{"compound": "V5O6", "space_group": "C2/m", "system": "ion: Cu, by: interstitial, directions: 1", "method": "a learned potential (on structures that it relaxed and DFT didn't)", "MLFF-predicted migration energy E_m of Cu_i along the easiest route [eV]": 3.58}